DFT results

LDA predicts that ordered Hf0.125Ti0.875Si in Cm has a volume of 14.5 Å³ per atom.

GW (G0W0@PBE) predicts that ordered In0.25Al0.75N in P3m1 (-1% biaxial strain in the (0001) plane) has a calculated band gap of 2.51 eV.

PBE predicts that Li2TaNbO6 in R3 (R3 order with 12% unlike pairs) has a volume of 12.5 Å³ per atom.

rSCAN predicts that PdNiSi2 in Pmn2_1 (on the lattice of PdNiGe2) has a calculated band gap of 0.00 eV.